crystal; system; method; remark; result
alpha-Al2O3; Si_Al-N_O pair, net charge -2 e; r²SCAN; such values missed their lab check; "initial-state chemical shift of the oxygen 1s binding energy for one atom 3.5 Å from the centre of the defect, referenced to the perfect lattice -1.09 eV; initial-state chemical shift of the oxygen 1s binding energy for one atom 3.6 Å from the centre of the defect, referenced to the perfect lattice -0.89 eV"
beta-Ga2O3; In_Ga-Ca_Ga pair, charge state -1, at the Ga site coordinated by 6 O at 1.94–2.07 Å; r²SCAN; such values missed their lab check; "initial-state contribution to the O 1s XPS binding-energy shift from the pristine crystal, averaged over 2 atoms 1.5 Å from the defect centre -0.91 eV; initial-state O 1s BE shift vs. pristine bulk (one atom at 2.5 Å from the defect center, lower-valued of 2 distinct environments there) -1.09 eV; initial-state ΔE_B(O 1s) w.r.t. perfect crystal (one atom at r = 2.5 Å from defect center, higher-valued of 2 site types at this r) -0.44 eV; initial-state O 1s BE shift vs. pristine bulk (one atom at 2.7 Å from the defect center, lower-valued of 2 distinct environments there) -0.84 eV; initial-state ΔE_B(O 1s) w.r.t. perfect crystal (one atom at r = 2.7 Å from defect center, higher-valued of 2 site types at this r) -0.43 eV; initial-state O 1s BE shift vs. pristine bulk (one atom at 3.4 Å from the defect center, lower-valued of 2 distinct environments there) -1.20 eV"